Relaxed structures from a DFT study of the reaction O-H* + AlHMe2 → O-AlMe2* + H2 (first ligand exchange) on hydroxylated monoclinic HfO2(-111), with 2.3 terminal OH and 2.3 bridging OH per nm²

They can include metastable forms, forms that only their symmetry keeps from distorting, and reference structures, such as a clean host or a free molecule. Many lattices were held, and may come from another functional. Learned potentials proposed many of the starting structures, and made any amorphous part.

A slab (1 Al, 2 C, 19 H, 36 Hf and 78 O atoms), relaxed in r2SCAN+rVV10 with the first 45 atoms held:
136
Lattice="11.8704 0 0 -4.9449 11.0328 0 0 0 27.5" pbc="T T F"
H 5.751 0.775 6.004
H 0.148 4.439 6
H 6.411 8.122 6.001
O 6.536 0.742 6.556
O 0.933 4.409 6.553
O 7.196 8.091 6.554
H 7.313 2.317 6.789
H 1.708 5.995 6.787
H -3.897 9.674 6.787
O 7.827 3.063 7.194
O 2.221 6.74 7.193
O -3.384 10.418 7.194
O 10.59 0.437 7.717
O 4.985 4.115 7.717
O -0.62 7.793 7.717
O 4.18 0.523 7.891
O -1.425 4.201 7.891
O 4.84 7.878 7.891
O 1.743 1.992 8.309
Hf 9.5 2.307 8.263
O 8.008 5.67 8.308
Hf 3.895 5.984 8.263
O 2.403 9.348 8.307
Hf -1.71 9.662 8.263
Hf 6.26 0.164 8.485
O 8.253 0.694 8.528
Hf 3.756 2.563 8.468
Hf 0.655 3.841 8.484
O 2.648 4.372 8.528
Hf -1.849 6.241 8.467
Hf 6.92 7.519 8.484
O -2.957 8.05 8.527
Hf 4.416 9.918 8.467
Hf 0.508 0.409 8.787
Hf 6.774 4.087 8.787
Hf 1.168 7.764 8.787
O 5.817 2.116 9.188
O 0.213 5.793 9.187
O 6.478 9.47 9.187
O -0.556 2.245 9.378
O 5.71 5.923 9.378
O 0.104 9.6 9.378
O 8.502 3.201 9.728
O 2.897 6.879 9.728
O -2.708 10.556 9.728
O 3.701 2.766 10.435
O -1.907 6.443 10.432
O 4.361 10.118 10.434
O 6.613 0.161 10.786
O 1.004 3.823 10.783
O 7.272 7.506 10.781
O 0.205 0.297 10.936
O 6.473 3.972 10.939
O 0.864 7.656 10.938
Hf 5.487 1.979 11.291
Hf -0.113 5.659 11.291
Hf 6.156 9.332 11.292
Hf -0.272 2.274 11.542
Hf 5.996 5.957 11.541
O 4.222 0.415 11.601
O -1.382 4.089 11.61
O 4.887 7.768 11.615
Hf 0.389 9.64 11.561
O 9.614 1.683 11.67
Hf 8.513 3.501 11.746
O 4.021 5.359 11.673
O -1.584 9.038 11.683
Hf 2.904 7.177 11.752
Hf -2.694 10.849 11.759
Hf 8.36 0.109 11.978
Hf 2.753 3.797 11.979
Hf -2.85 7.473 11.982
O 8.033 5.476 12.347
O 2.424 9.159 12.34
O 1.764 1.793 12.352
O 7.229 1.951 12.532
O 1.632 5.629 12.49
O -3.97 9.306 12.504
O 4.551 2.995 12.847
O -1.063 6.683 12.834
O 5.212 10.365 12.835
O -0.302 2.512 13.574
O 5.985 6.204 13.571
O 0.375 9.931 13.589
O 8.8 3.526 13.905
O 3.199 7.197 13.91
O -2.396 10.877 13.943
O 2.416 3.667 14.061
O -3.182 7.333 14.077
O 3.1 11.022 14.076
Hf 1.465 1.68 14.499
Hf 7.731 5.368 14.504
Hf 2.112 9.043 14.506
Hf 7.589 1.94 14.74
O -0.02 5.059 14.714
O 6.255 8.747 14.712
O 5.61 1.406 14.838
Hf 4.484 3.223 14.807
Hf 1.98 5.604 14.782
Hf -1.116 6.883 14.8
Hf -3.616 9.285 14.793
Hf 5.155 10.557 14.799
O 0.234 0.092 15
Hf -1.262 3.471 15.033
O 6.517 3.771 15.001
Hf 5 7.151 15.027
O 0.893 7.427 14.959
Hf -0.591 10.816 15.135
O 9.614 1.583 15.435
O 4.051 5.247 15.397
O -1.557 8.904 15.412
O 3.246 1.703 15.527
O -2.345 5.332 15.566
O 3.935 9.013 15.556
O 1.146 9.995 16.031
O 0.409 2.718 16.086
O 6.682 6.398 16.084
H 0.928 3.473 16.485
H 7.196 7.152 16.488
O 1.68 5.01 16.71
O 7.943 8.693 16.722
O 7.355 1.381 16.821
H 8.232 1.407 17.227
H 2.461 4.979 17.271
H -3.143 8.651 17.277
H 3.556 0.02 17.456
Al 1.423 10.995 17.465
C 4.466 0.442 17.919
H 4.249 1.508 18.028
H -4.148 10.985 18.044
H 0.95 0.677 18.135
H 3.489 9.927 18.572
H 4.415 0.004 18.928
C 2.491 10.231 18.911
H 2.022 9.335 19.333
H 2.637 10.927 19.746

A slab (1 Al, 2 C, 19 H, 36 Hf and 78 O atoms), relaxed in r2SCAN+rVV10 with the first 45 atoms held:
136
Lattice="11.8704 0 0 -4.9449 11.0328 0 0 0 27.5" pbc="T T F"
H 5.751 0.775 6.004
H 0.148 4.439 6
H 6.411 8.122 6.001
O 6.536 0.742 6.556
O 0.933 4.409 6.553
O 7.196 8.091 6.554
H 7.313 2.317 6.789
H 1.708 5.995 6.787
H -3.897 9.674 6.787
O 7.827 3.063 7.194
O 2.221 6.74 7.193
O -3.384 10.418 7.194
O 10.59 0.437 7.717
O 4.985 4.115 7.717
O -0.62 7.793 7.717
O 4.18 0.523 7.891
O -1.425 4.201 7.891
O 4.84 7.878 7.891
O 1.743 1.992 8.309
Hf 9.5 2.307 8.263
O 8.008 5.67 8.308
Hf 3.895 5.984 8.263
O 2.403 9.348 8.307
Hf -1.71 9.662 8.263
Hf 6.26 0.164 8.485
O 8.253 0.694 8.528
Hf 3.756 2.563 8.468
Hf 0.655 3.841 8.484
O 2.648 4.372 8.528
Hf -1.849 6.241 8.467
Hf 6.92 7.519 8.484
O -2.957 8.05 8.527
Hf 4.416 9.918 8.467
Hf 0.508 0.409 8.787
Hf 6.774 4.087 8.787
Hf 1.168 7.764 8.787
O 5.817 2.116 9.188
O 0.213 5.793 9.187
O 6.478 9.47 9.187
O -0.556 2.245 9.378
O 5.71 5.923 9.378
O 0.104 9.6 9.378
O 8.502 3.201 9.728
O 2.897 6.879 9.728
O -2.708 10.556 9.728
O 3.699 2.754 10.439
O -1.907 6.45 10.43
O 4.36 10.12 10.435
O 6.609 0.155 10.801
O 1.006 3.827 10.781
O 7.271 7.506 10.781
O 0.202 0.298 10.936
O 6.47 3.964 10.939
O 0.869 7.664 10.944
Hf 5.486 1.976 11.294
Hf -0.112 5.66 11.285
Hf 6.156 9.33 11.292
Hf -0.272 2.279 11.536
Hf 5.998 5.952 11.542
O 4.223 0.413 11.642
O -1.387 4.09 11.597
O 4.892 7.763 11.621
Hf 0.384 9.641 11.606
O 9.612 1.681 11.676
Hf 8.512 3.499 11.746
O 4.022 5.352 11.668
Hf 2.907 7.164 11.74
O -1.585 9.046 11.694
Hf -2.702 10.853 11.755
Hf 8.361 0.108 11.983
Hf 2.75 3.797 11.984
Hf -2.854 7.477 11.983
O 1.758 1.802 12.347
O 8.026 5.47 12.335
O 2.455 9.145 12.345
O 7.225 1.943 12.546
O 1.63 5.639 12.486
O -3.969 9.311 12.499
O -1.064 6.678 12.82
O 5.207 10.36 12.837
O 4.561 2.988 12.859
O -0.296 2.543 13.562
O 5.968 6.181 13.576
O 0.436 9.901 13.638
O 8.797 3.531 13.9
O 3.186 7.204 13.91
O -2.435 10.911 13.941
O 2.417 3.698 14.05
O -3.226 7.3 14.062
O 3.083 11.001 14.096
Hf 1.435 1.704 14.501
Hf 7.734 5.366 14.497
Hf 2.144 9.019 14.457
Hf 7.586 1.934 14.741
O 0.001 5.062 14.708
O 6.261 8.738 14.719
Hf 4.497 3.253 14.816
Hf 1.982 5.608 14.809
Hf -1.123 6.874 14.779
Hf -3.598 9.273 14.813
Hf 5.17 10.551 14.798
O 0.229 0.091 14.996
O 5.623 1.396 14.959
Hf -1.264 3.488 15.028
O 6.528 3.764 15.017
Hf 5.012 7.15 15.035
O 0.917 7.458 15.075
Hf -0.737 10.908 15.134
O -1.523 8.832 15.182
O 9.654 1.581 15.383
O 4.052 5.259 15.414
O 3.228 1.781 15.49
O -2.343 5.325 15.563
O 3.93 9.007 15.558
O 0.39 2.727 16.09
O 6.683 6.392 16.089
O 1.065 9.993 16.276
H 0.917 3.471 16.498
H 7.212 7.121 16.511
O 1.688 4.988 16.725
O -3.871 8.673 16.716
H 0.66 9.195 16.656
O 7.563 1.308 16.798
H -1.539 10.623 16.799
H 8.506 1.295 17.02
H 2.463 4.935 17.292
H -3.136 8.836 17.318
Al 6.576 0.092 17.723
H 4.495 1.66 17.898
H 3.561 9.457 18.177
C 5.101 1.045 18.572
C 2.833 10.005 18.786
H 4.396 0.394 19.098
H 5.541 1.719 19.32
H 2.282 9.257 19.371
H 3.4 10.592 19.519

A slab (1 Al, 2 C, 19 H, 36 Hf and 78 O atoms), relaxed in r2SCAN+rVV10 with the first 45 atoms held:
136
Lattice="11.8704 0 0 -4.9449 11.0328 0 0 0 27.5" pbc="T T F"
H 5.751 0.775 6.004
H 0.148 4.439 6
H 6.411 8.122 6.001
O 6.536 0.742 6.556
O 0.933 4.409 6.553
O 7.196 8.091 6.554
H 7.313 2.317 6.789
H 1.708 5.995 6.787
H -3.897 9.674 6.787
O 7.827 3.063 7.194
O 2.221 6.74 7.193
O -3.384 10.418 7.194
O 10.59 0.437 7.717
O 4.985 4.115 7.717
O -0.62 7.793 7.717
O 4.18 0.523 7.891
O -1.425 4.201 7.891
O 4.84 7.878 7.891
O 1.743 1.992 8.309
Hf 9.5 2.307 8.263
O 8.008 5.67 8.308
Hf 3.895 5.984 8.263
O 2.403 9.348 8.307
Hf -1.71 9.662 8.263
Hf 6.26 0.164 8.485
O 8.253 0.694 8.528
Hf 3.756 2.563 8.468
Hf 0.655 3.841 8.484
O 2.648 4.372 8.528
Hf -1.849 6.241 8.467
Hf 6.92 7.519 8.484
O -2.957 8.05 8.527
Hf 4.416 9.918 8.467
Hf 0.508 0.409 8.787
Hf 6.774 4.087 8.787
Hf 1.168 7.764 8.787
O 5.817 2.116 9.188
O 0.213 5.793 9.187
O 6.478 9.47 9.187
O -0.556 2.245 9.378
O 5.71 5.923 9.378
O 0.104 9.6 9.378
O 8.502 3.201 9.728
O 2.897 6.879 9.728
O -2.708 10.556 9.728
O 3.699 2.754 10.439
O -1.907 6.45 10.43
O 4.361 10.121 10.436
O 6.609 0.156 10.801
O 1.006 3.827 10.781
O 7.272 7.506 10.781
O 0.202 0.299 10.936
O 6.47 3.964 10.939
O 0.869 7.664 10.944
Hf 5.486 1.976 11.294
Hf -0.112 5.66 11.285
Hf 6.157 9.331 11.292
Hf -0.272 2.28 11.536
Hf 5.999 5.953 11.542
O 4.224 0.413 11.642
O -1.386 4.091 11.598
O 4.892 7.763 11.62
Hf 0.384 9.641 11.605
O 9.612 1.682 11.676
Hf 8.512 3.499 11.746
O 4.022 5.352 11.667
Hf 2.908 7.164 11.739
O -1.584 9.046 11.694
Hf -2.702 10.854 11.754
Hf 8.362 0.109 11.983
Hf 2.751 3.797 11.983
Hf -2.854 7.477 11.983
O 1.758 1.802 12.347
O 8.026 5.47 12.334
O 2.457 9.145 12.342
O 7.225 1.943 12.545
O 1.631 5.639 12.486
O -3.969 9.311 12.499
O -1.063 6.679 12.82
O 5.207 10.361 12.838
O 4.561 2.989 12.858
O -0.296 2.542 13.563
O 5.969 6.183 13.576
O 0.436 9.9 13.637
O 8.797 3.532 13.899
O 3.187 7.203 13.908
O -2.433 10.912 13.942
O 2.417 3.698 14.05
O -3.226 7.301 14.061
O 3.083 11.002 14.096
Hf 1.437 1.704 14.502
Hf 7.734 5.367 14.498
Hf 2.146 9.018 14.454
Hf 7.585 1.935 14.74
O 0.001 5.063 14.707
O 6.262 8.739 14.72
Hf 4.497 3.253 14.815
Hf 1.982 5.609 14.808
Hf -1.122 6.874 14.778
Hf -3.597 9.273 14.813
Hf 5.17 10.551 14.799
O 0.23 0.092 14.996
O 5.623 1.397 14.957
Hf -1.264 3.488 15.028
O 6.527 3.766 15.015
Hf 5.012 7.151 15.035
O 0.918 7.457 15.073
Hf -0.735 10.908 15.133
O -1.522 8.833 15.183
O 9.653 1.582 15.383
O 4.052 5.26 15.414
O 3.229 1.781 15.493
O -2.342 5.326 15.562
O 3.93 9.007 15.555
O 0.39 2.726 16.09
O 6.684 6.393 16.089
O 1.074 9.992 16.272
H 0.917 3.471 16.498
H 7.214 7.123 16.51
O 1.685 4.99 16.724
O -3.87 8.67 16.715
H 0.663 9.196 16.65
O 7.56 1.321 16.8
H -1.531 10.627 16.801
H 8.503 1.314 17.019
H 2.46 4.939 17.292
H -3.134 8.832 17.317
Al 6.614 0.07 17.721
H 4.478 1.549 17.967
H 3.846 9.757 18.166
C 5.138 0.97 18.621
C 2.932 9.99 18.725
H 2.495 9.021 19.002
H 4.486 0.289 19.178
H 5.575 1.668 19.349
H 3.237 10.462 19.667

A slab (1 Al, 2 C, 19 H, 36 Hf and 78 O atoms), relaxed in r2SCAN+rVV10 with the first 45 atoms held:
136
Lattice="11.8704 0 0 -4.9449 11.0328 0 0 0 27.5" pbc="T T F"
H 5.751 0.775 6.004
H 0.148 4.439 6
H 6.411 8.122 6.001
O 6.536 0.742 6.556
O 0.933 4.409 6.553
O 7.196 8.091 6.554
H 7.313 2.317 6.789
H 1.708 5.995 6.787
H -3.897 9.674 6.787
O 7.827 3.063 7.194
O 2.221 6.74 7.193
O -3.384 10.418 7.194
O 10.59 0.437 7.717
O 4.985 4.115 7.717
O -0.62 7.793 7.717
O 4.18 0.523 7.891
O -1.425 4.201 7.891
O 4.84 7.878 7.891
O 1.743 1.992 8.309
Hf 9.5 2.307 8.263
O 8.008 5.67 8.308
Hf 3.895 5.984 8.263
O 2.403 9.348 8.307
Hf -1.71 9.662 8.263
Hf 6.26 0.164 8.485
O 8.253 0.694 8.528
Hf 3.756 2.563 8.468
Hf 0.655 3.841 8.484
O 2.648 4.372 8.528
Hf -1.849 6.241 8.467
Hf 6.92 7.519 8.484
O -2.957 8.05 8.527
Hf 4.416 9.918 8.467
Hf 0.508 0.409 8.787
Hf 6.774 4.087 8.787
Hf 1.168 7.764 8.787
O 5.817 2.116 9.188
O 0.213 5.793 9.187
O 6.478 9.47 9.187
O -0.556 2.245 9.378
O 5.71 5.923 9.378
O 0.104 9.6 9.378
O 8.502 3.201 9.728
O 2.897 6.879 9.728
O -2.708 10.556 9.728
O 3.709 2.78 10.446
O -1.899 6.456 10.43
O 4.362 10.134 10.431
O 6.608 0.17 10.792
O 1.019 3.827 10.796
O 7.274 7.504 10.769
O 0.202 0.301 10.936
O 6.472 3.97 10.946
O 0.866 7.66 10.943
Hf 5.476 1.988 11.315
Hf -0.105 5.659 11.29
Hf 6.152 9.332 11.285
Hf -0.27 2.286 11.533
Hf 6 5.958 11.537
O 4.213 0.411 11.596
O -1.386 4.096 11.58
O 4.882 7.768 11.588
Hf 0.392 9.651 11.569
O 9.613 1.689 11.679
Hf 8.512 3.503 11.742
O 4.032 5.349 11.704
Hf 2.907 7.172 11.742
O -1.576 9.041 11.705
Hf -2.702 10.846 11.756
Hf 8.358 0.116 11.976
Hf 2.773 3.782 12.017
Hf -2.85 7.476 11.973
O 8.039 5.482 12.335
O 2.441 9.162 12.32
O 1.758 1.793 12.351
O 7.226 1.949 12.547
O 1.636 5.633 12.499
O -3.982 9.296 12.487
O -1.063 6.675 12.834
O 5.2 10.359 12.835
O 4.542 2.916 12.924
O -0.3 2.564 13.559
O 6.01 6.271 13.552
O 0.449 10.002 13.6
O 8.837 3.551 13.897
O 3.198 7.228 13.894
O -2.441 10.845 13.917
O 8.038 -0.001 14.093
O 2.409 3.689 14.091
O -3.174 7.343 14.071
Hf 1.437 1.684 14.475
Hf 7.731 5.383 14.484
Hf 2.147 9.04 14.47
Hf 7.664 1.971 14.734
O -0.015 5.085 14.732
O 6.258 8.76 14.712
O 6.503 3.792 14.829
Hf 1.982 5.627 14.777
Hf -1.119 6.893 14.796
Hf -3.631 9.282 14.793
Hf 5.156 10.565 14.798
Hf 4.473 3.265 14.932
O 0.224 0.099 15.004
Hf -1.248 3.502 15.04
Hf 5.007 7.173 15.015
O 0.897 7.453 14.959
Hf -0.674 10.815 15.124
O 5.674 1.402 15.219
O 9.648 1.577 15.383
O 3.222 1.667 15.407
O 4.05 5.301 15.357
O -1.548 8.912 15.402
O -2.346 5.348 15.566
O 3.941 9.012 15.558
O 0.414 2.728 16.086
O 6.672 6.39 16.079
O 1.179 9.965 16.066
H 0.939 3.48 16.478
H 7.192 7.132 16.496
O 1.708 5.03 16.708
O 7.95 8.686 16.717
O 7.456 1.975 16.822
H 1.102 9.559 16.934
H 4.338 0.23 17.015
H 4.935 4.142 17.149
Al 5.718 1.385 17.216
H 2.49 4.97 17.266
H -3.149 8.686 17.292
H 8.188 1.739 17.396
C 4.739 3.138 17.557
H 3.661 3.034 17.731
H 5.187 3.246 18.556
H 1.856 10.62 18.8
C 6.193 0.494 18.928
H 5.311 0.197 19.506
H 6.785 1.155 19.577

A slab (1 Al, 2 C, 19 H, 36 Hf and 78 O atoms), relaxed in r2SCAN+rVV10 with the first 45 atoms held:
136
Lattice="11.8704 0 0 -4.9449 11.0328 0 0 0 27.5" pbc="T T F"
H 5.751 0.775 6.004
H 0.148 4.439 6
H 6.411 8.122 6.001
O 6.536 0.742 6.556
O 0.933 4.409 6.553
O 7.196 8.091 6.554
H 7.313 2.317 6.789
H 1.708 5.995 6.787
H -3.897 9.674 6.787
O 7.827 3.063 7.194
O 2.221 6.74 7.193
O -3.384 10.418 7.194
O 10.59 0.437 7.717
O 4.985 4.115 7.717
O -0.62 7.793 7.717
O 4.18 0.523 7.891
O -1.425 4.201 7.891
O 4.84 7.878 7.891
O 1.743 1.992 8.309
Hf 9.5 2.307 8.263
O 8.008 5.67 8.308
Hf 3.895 5.984 8.263
O 2.403 9.348 8.307
Hf -1.71 9.662 8.263
Hf 6.26 0.164 8.485
O 8.253 0.694 8.528
Hf 3.756 2.563 8.468
Hf 0.655 3.841 8.484
O 2.648 4.372 8.528
Hf -1.849 6.241 8.467
Hf 6.92 7.519 8.484
O -2.957 8.05 8.527
Hf 4.416 9.918 8.467
Hf 0.508 0.409 8.787
Hf 6.774 4.087 8.787
Hf 1.168 7.764 8.787
O 5.817 2.115 9.188
O 0.213 5.793 9.187
O 6.478 9.47 9.187
O -0.555 2.245 9.378
O 5.71 5.923 9.378
O 0.105 9.6 9.378
O 8.502 3.201 9.728
O 2.897 6.879 9.728
O -2.708 10.556 9.728
O 3.699 2.764 10.43
O -1.908 6.449 10.439
O 4.367 10.124 10.436
O 6.607 0.147 10.787
O 1.003 3.832 10.781
O 7.284 7.516 10.799
O 0.21 0.291 10.943
O 6.472 3.978 10.935
O 0.861 7.658 10.944
Hf 5.494 1.98 11.289
Hf -0.124 5.665 11.311
Hf 6.151 9.332 11.287
Hf -0.267 2.28 11.536
Hf 5.999 5.963 11.537
O 4.221 0.416 11.613
O -1.384 4.083 11.606
O 4.885 7.771 11.595
Hf 0.385 9.635 11.582
O 9.628 1.67 11.675
Hf 8.512 3.482 11.749
O 4.024 5.37 11.675
Hf 2.901 7.181 11.747
O -1.6 9.039 11.695
Hf -2.688 10.861 11.746
Hf 8.354 0.113 11.983
Hf 2.754 3.806 11.965
Hf -2.824 7.446 12.013
O 1.77 1.804 12.339
O 2.431 9.161 12.343
O 8.03 5.463 12.352
O 7.231 1.943 12.495
O 1.632 5.637 12.495
O -3.978 9.308 12.544
O 4.551 3.017 12.827
O -1.075 6.649 12.874
O 5.21 10.328 12.857
O -0.282 2.533 13.565
O 6 6.263 13.569
O 0.363 9.88 13.604
O 8.798 3.494 13.899
O 3.207 7.208 13.901
O -2.402 10.913 13.932
O 2.424 3.687 14.047
O -3.191 7.322 14.129
O 3.09 11.027 14.077
Hf 1.467 1.712 14.494
Hf 7.738 5.341 14.484
Hf 2.096 9.044 14.492
Hf -3.632 9.325 14.688
O 5.595 1.433 14.764
Hf 7.588 1.929 14.806
Hf 4.492 3.253 14.785
O -0.009 5.047 14.753
Hf 1.983 5.614 14.777
Hf 5.134 10.577 14.814
Hf -1.117 6.833 14.919
O 6.284 8.771 14.885
O 0.24 0.103 14.987
Hf -1.268 3.448 15.036
O 6.507 3.786 14.977
Hf 4.989 7.154 15.028
O 0.907 7.434 14.969
Hf -0.615 10.926 15.127
O -1.576 8.905 15.345
O 9.667 1.558 15.413
O 4.064 5.278 15.395
O 3.253 1.758 15.526
O 9.495 5.254 15.558
O 3.92 9.015 15.552
O 0.417 2.708 16.089
O 6.672 6.348 16.107
O 1.135 10.065 16.064
H 0.941 3.462 16.483
H 7.236 7.006 16.543
H 1.624 10.783 16.538
O 7.322 1.377 16.741
O 1.725 4.969 16.695
O -3.56 8.885 16.797
H -1.24 10.612 16.947
H -0.329 6.207 16.995
H 8.108 1.365 17.294
H 2.509 4.929 17.251
Al -1.739 8.909 17.253
C -0.873 7.041 17.474
H 7.685 9.19 17.46
H -0.068 7.448 18.104
H -1.57 6.541 18.157
C -1.864 9.358 19.177
H -2.471 10.258 19.342
H -0.877 9.582 19.6
H -2.289 8.554 19.79

A slab (1 Al, 2 C, 19 H, 36 Hf and 78 O atoms), relaxed in r2SCAN+rVV10 with the first 45 atoms held:
136
Lattice="11.8704 0 0 -4.9449 11.0328 0 0 0 27.5" pbc="T T F"
H 5.751 0.775 6.004
H 0.148 4.439 6
H 6.411 8.122 6.001
O 6.536 0.742 6.556
O 0.933 4.409 6.553
O 7.196 8.091 6.554
H 7.313 2.317 6.789
H 1.708 5.995 6.787
H -3.897 9.674 6.787
O 7.827 3.063 7.194
O 2.221 6.74 7.193
O -3.384 10.418 7.194
O 10.59 0.437 7.717
O 4.985 4.115 7.717
O -0.62 7.793 7.717
O 4.18 0.523 7.891
O -1.425 4.201 7.891
O 4.84 7.878 7.891
O 1.743 1.992 8.309
Hf 9.5 2.307 8.263
O 8.008 5.67 8.308
Hf 3.895 5.984 8.263
O 2.403 9.348 8.307
Hf -1.71 9.662 8.263
Hf 6.26 0.164 8.485
O 8.253 0.694 8.528
Hf 3.756 2.563 8.468
Hf 0.655 3.841 8.484
O 2.648 4.372 8.528
Hf -1.849 6.241 8.467
Hf 6.92 7.519 8.484
O -2.957 8.05 8.527
Hf 4.416 9.918 8.467
Hf 0.508 0.409 8.787
Hf 6.774 4.087 8.787
Hf 1.168 7.764 8.787
O 5.817 2.115 9.188
O 0.213 5.793 9.187
O 6.478 9.47 9.187
O -0.555 2.245 9.378
O 5.71 5.923 9.378
O 0.105 9.6 9.378
O 8.502 3.201 9.728
O 2.897 6.879 9.728
O -2.708 10.556 9.728
O 3.698 2.77 10.432
O -1.906 6.448 10.438
O 4.368 10.128 10.435
O 6.607 0.148 10.787
O 1.006 3.829 10.782
O 7.284 7.516 10.795
O 0.211 0.292 10.942
O 6.471 3.979 10.935
O 0.861 7.658 10.944
Hf 5.491 1.982 11.29
Hf -0.117 5.661 11.305
Hf 6.149 9.332 11.286
Hf -0.266 2.28 11.537
Hf 5.998 5.964 11.537
O 4.221 0.414 11.611
O -1.381 4.082 11.605
O 4.882 7.772 11.588
Hf 0.387 9.636 11.581
O 9.63 1.67 11.677
Hf 8.513 3.482 11.748
O 4.025 5.37 11.684
Hf 2.899 7.18 11.75
O -1.599 9.035 11.694
Hf -2.687 10.858 11.745
Hf 8.354 0.114 11.983
Hf 2.753 3.809 11.979
Hf -2.829 7.447 12.004
O 1.773 1.802 12.342
O 8.034 5.462 12.348
O 2.431 9.163 12.341
O 7.232 1.945 12.494
O 1.631 5.637 12.495
O -3.978 9.307 12.54
O 4.543 3.011 12.831
O -1.073 6.644 12.869
O 5.211 10.326 12.857
O -0.274 2.537 13.568
O 6.021 6.294 13.561
O 0.362 9.874 13.604
O 8.808 3.495 13.897
O 3.203 7.22 13.908
O -2.396 10.904 13.929
O 2.409 3.683 14.069
O -3.185 7.328 14.119
O 3.094 11.028 14.077
Hf 1.479 1.704 14.488
Hf 7.738 5.343 14.48
Hf 2.1 9.045 14.492
Hf -3.63 9.323 14.69
O 5.604 1.425 14.766
Hf 7.593 1.928 14.807
Hf 4.495 3.25 14.792
O -0.005 5.049 14.782
Hf 2 5.621 14.811
Hf 5.138 10.577 14.814
Hf -1.115 6.839 14.888
O 6.289 8.773 14.889
O 0.244 0.105 14.984
Hf -1.267 3.451 15.03
O 6.516 3.782 14.965
Hf 4.992 7.153 15.029
O 0.9 7.437 14.965
Hf -0.608 10.923 15.128
O 4.099 5.259 15.314
O 9.677 1.562 15.414
O -1.575 8.896 15.36
O 3.256 1.745 15.524
O 9.495 5.264 15.552
O 3.926 9.019 15.551
O 0.429 2.701 16.105
O 6.675 6.345 16.104
O 1.14 10.061 16.068
H 0.979 3.402 16.515
H 1.628 10.78 16.541
H 7.234 6.994 16.558
O 7.33 1.374 16.74
O 1.887 5.189 16.767
O -3.56 8.916 16.805
H -1.228 10.618 16.948
H -0.531 6.175 16.983
H 8.113 1.363 17.298
Al -1.742 8.931 17.27
H 1.207 5.517 17.362
C -0.87 7.071 17.529
H 7.68 9.237 17.456
H 0.039 7.426 18.036
H -1.521 6.646 18.302
C -1.864 9.401 19.19
H -2.425 10.332 19.341
H -0.874 9.574 19.629
H -2.343 8.624 19.801

A slab (1 Al, 2 C, 19 H, 36 Hf and 78 O atoms), relaxed in r2SCAN+rVV10 with the first 45 atoms held:
136
Lattice="11.8704 0 0 -4.9449 11.0328 0 0 0 27.5" pbc="T T F"
H 5.751 0.775 6.004
H 0.148 4.439 6
H 6.411 8.122 6.001
O 6.536 0.742 6.556
O 0.933 4.409 6.553
O 7.196 8.091 6.554
H 7.313 2.317 6.789
H 1.708 5.995 6.787
H -3.897 9.674 6.787
O 7.827 3.063 7.194
O 2.221 6.74 7.193
O -3.384 10.418 7.194
O 10.59 0.437 7.717
O 4.985 4.115 7.717
O -0.62 7.793 7.717
O 4.18 0.523 7.891
O -1.425 4.201 7.891
O 4.84 7.878 7.891
O 1.743 1.992 8.309
Hf 9.5 2.307 8.263
O 8.008 5.67 8.308
Hf 3.895 5.984 8.263
O 2.403 9.348 8.307
Hf -1.71 9.662 8.263
Hf 6.26 0.164 8.485
O 8.253 0.694 8.528
Hf 3.756 2.563 8.468
Hf 0.655 3.841 8.484
O 2.648 4.372 8.528
Hf -1.849 6.241 8.467
Hf 6.92 7.519 8.484
O -2.957 8.05 8.527
Hf 4.416 9.918 8.467
Hf 0.508 0.409 8.787
Hf 6.774 4.087 8.787
Hf 1.168 7.764 8.787
O 5.817 2.115 9.188
O 0.213 5.793 9.187
O 6.478 9.47 9.187
O -0.555 2.245 9.378
O 5.71 5.923 9.378
O 0.105 9.6 9.378
O 8.502 3.201 9.728
O 2.897 6.879 9.728
O -2.708 10.556 9.728
O 3.706 2.778 10.431
O -1.902 6.457 10.431
O 4.369 10.135 10.445
O 6.624 0.15 10.796
O 1.009 3.827 10.77
O 7.269 7.525 10.793
O 0.206 0.292 10.947
O 6.471 3.982 10.943
O 0.862 7.656 10.937
Hf 5.5 1.982 11.291
Hf -0.113 5.654 11.285
Hf 6.136 9.343 11.315
Hf -0.265 2.281 11.537
Hf 0.39 9.641 11.533
O 4.219 0.418 11.58
O -1.383 4.09 11.587
Hf 5.997 5.974 11.569
O 4.873 7.767 11.596
O 9.637 1.672 11.704
Hf 8.512 3.495 11.742
O 4.029 5.364 11.705
O -1.597 9.044 11.68
Hf -2.697 10.859 11.742
Hf 2.904 7.168 11.756
Hf 8.379 0.105 12.017
Hf 2.755 3.799 11.973
Hf -2.852 7.471 11.976
O 1.773 1.804 12.335
O 8.046 5.484 12.321
O 2.419 9.149 12.35
O 7.241 1.956 12.5
O 1.623 5.619 12.487
O -3.984 9.303 12.547
O 4.542 2.998 12.835
O -1.065 6.68 12.836
O 5.202 10.27 12.925
O -0.256 2.594 13.553
O 6.055 6.324 13.6
O 0.362 9.921 13.559
O 8.803 3.551 13.894
O 3.165 7.168 13.917
O -2.373 10.906 13.896
O 8.015 0.012 14.091
O 2.431 3.666 14.071
O -3.172 7.354 14.092
Hf 1.466 1.706 14.483
Hf 7.752 5.363 14.47
Hf 2.097 9.04 14.475
O 5.59 1.407 14.733
O -0.007 5.083 14.716
Hf -3.547 9.325 14.732
O 0.238 0.115 14.828
Hf 7.587 1.95 14.776
Hf 4.486 3.216 14.796
Hf 1.973 5.605 14.794
Hf -1.109 6.887 14.799
Hf 5.134 10.621 14.934
Hf -1.259 3.495 15.016
O 6.502 3.776 14.961
O 0.884 7.454 15.004
Hf -0.588 10.857 15.04
Hf 4.931 7.138 15.123
O 6.334 8.759 15.217
O 9.654 1.623 15.359
O 4.058 5.236 15.401
O -1.561 8.932 15.38
O 3.881 9.023 15.408
O 3.259 1.671 15.566
O -2.324 5.334 15.559
O 0.406 2.711 16.08
O 6.785 6.29 16.066
O 1.073 10.083 16.086
H 0.927 3.451 16.498
H 1.599 10.835 16.477
O 7.312 1.349 16.707
O 1.689 5.01 16.718
O -3.753 9.317 16.821
H 6.709 5.893 16.938
H 4.997 7.588 17.014
H 10.622 0.473 17.155
Al 6.378 8.739 17.214
H 8.096 1.289 17.263
H 2.461 5.014 17.291
H -3.021 9.084 17.396
C 5.423 10.509 17.548
H 4.336 10.449 17.691
H 5.841 10.584 18.563
H 7.349 6.901 18.843
C 6.821 7.86 18.941
H 5.921 7.655 19.532
H 7.468 8.49 19.567
